Calculated properties

1. RbTlS in P3m1, Te substituting for S, 1 in 9: r²SCAN calculated widest band gap in the vicinity of the Fermi level 1.886 eV, calculated energy of the lowest unoccupied state relative to the highest occupied state 1.886 eV
2. La1 P1 S1 Y1 in R3m: MACE-MPA-0 (machine-learned potential) average volume per atom 24.2 Å³/atom
3. Sr2HfIrO6 in C2/m: HSE06 highest spin magnetic moment among all atomic sites 0.590 μ_B
4. Ta2Pd3 in I4/mmm, W substituting for Ta, 1 in 10: TM (remark: doubtful: it includes the strain energy of another functional's geometry) substitution energy E_sub 0.64 eV
5. Hg1 Rb6 S4 in P63mc, Al replacing Hg, 1 in 4: HSE06 calculated widest band gap in the vicinity of the Fermi level 2.040 eV, total spin magnetic moment of the cell 1 μ_B, highest spin magnetic moment among all atomic sites 0.017 μ_B
6. Cs2ReFBr5 in I4mm, (100) surface, 14.9 Å film: optPBE-vdW (remark: not the ground state; doubtful: it includes the strain energy of another functional's geometry) surface energy γ 0.19 J/m²
7. TaRuCo in P63/mmc, neutral Ta vacancy, 36-atom cell, from the pure elements: MACE-MPA-0 (machine-learned potential) E_f 2.82 eV
8. Ca4 La1 Sr2 (11-20) surface in P3m1, 9.7 Å film: r²SCAN nearest-neighbor distance averaged over all atoms 3.840 Å, slab thickness d between the centres of the outermost atoms 8.791 Å, minimum distance between any two atoms 3.298 Å
9. In2TeS4 in I4/m, (100) surface, 3.6 Å film: HISS+SOC ionization potential 7.22 eV
10. As3 Ga2 In2 Sb1 (010) surface in Cm, 8.4 Å film: HSEsol calculated minimum direct band gap 1.508 eV
11. MnIrCoGe in F-43m: PET-OMat-S (machine-learned potential) Hill-averaged shear modulus G_H 68.11 GPa, VRH Young's modulus 182.2 GPa, elastic tensor component C11 243.2 GPa, elastic tensor component C12 158.1 GPa, elastic tensor component C44 93.39 GPa, Poisson's ratio (Hill) 0.337
12. Ba4BiI5 in Immm, (100) surface, 10.3 Å film: HSE12s electron affinity (EA) 2.19 eV
13. Cu2 Te1 in Cmcm, neutral missing Cu atom (10-fold site), 36-atom cell, Te-rich: r²SCAN (remark: doubtful: it includes the strain energy of another functional's geometry) E_f 0.29 eV
14. As1 Ir1 Te1 (001) surface in P21/c, 15.5 Å film: PET-OMAD-S (machine-learned potential) surface energy γ 1.01 J/m²
15. Na2 Pd1 Se2 in Cmc21: r²SCAN average volume per atom 22.5 Å³/atom
16. 1T-HfSe2, Te replacing Hf, 1 in 9: HSE06 calculated widest band gap in the vicinity of the Fermi level 1.421 eV, calculated energy of the lowest unoccupied state relative to the highest occupied state 1.421 eV; vs expt.: undoped HfSe2 (CdI2 type, P-3m1): band gap = 1.13 eV (indirect, optical absorption)
17. Hf2TaS3Te3, P substituting for Te (site 2 of 3) in a sheet, 1 in 9: r2SCAN+D3(BJ) mean density of states in a window of roughly ±0.4 eV centred on E_F 0.316 states/eV per atom
18. cotunnite (PbCl2) in Pnma: PBEsol calculated widest band gap in the vicinity of the Fermi level 3.717 eV, calculated energy of the lowest unoccupied state relative to the highest occupied state 3.717 eV; vs expt.: band gap = 4.86 eV (orthorhombic, 5 K, from n=1 and n=2 excitons, assumed hydrogenic, exciton series)
19. Ti5Ta2Nb in Fmm2, neutral Ti vacancy (site 1 of 3), 32-atom cell, from the pure elements: MS-PBEl (remark: doubtful: it includes the strain energy of another functional's geometry) E_f 2.25 eV
20. Se8 V3 W1 in Cm, 2D sheet, 1 layer: rVV10 calculated band gap E_g 0.00 eV
21. CaAuZn3 in Cmcm, (110) surface, 5.1 Å film: r²SCAN (remark: doubtful) WF 3.68 eV
22. YRhZn2Cd2 in Imm2: SOGGA E_f -0.29 eV/atom
23. Sc3InO in R-3m: r²SCAN mean density of states in a window of roughly ±0.4 eV centred on E_F 0.691 states/eV per atom
24. Ti3Nb2VN6 in Pmm2, W substituting for Nb (site 1 of 2), 1 in 8: r²SCAN (remark: doubtful: two programs disagree under PBEsol) highest spin magnetic moment among all atomic sites 1.614 μ_B